{"formula": "tetragonal CuSbAs2", "sg": "#122", "xc": "r2SCAN", "lattice parameter along the a axis [Å]": 5.770, "unit-cell edge length c [Å]": 11.63, "density ρ [g/cc]": 5.750, "average nearest-neighbour interatomic distance [Å]": 2.441, "d_min(Sb–first shell) [Å]": 2.659, "maximum first-shell bond length around antimony [Å]": 2.659}
{"formula": "MgMn2C", "sg": "R3m", "xc": "r2SCAN", "density ρ [g/cc]": 4.836, "average nearest-neighbour interatomic distance [Å]": 2.206, "lattice parameter along the a axis [Å]": 2.930, "unit-cell edge length c [Å]": 20.25, "mean bond length between the Mn site and its 3 nearest neighbours [Å]": 1.984}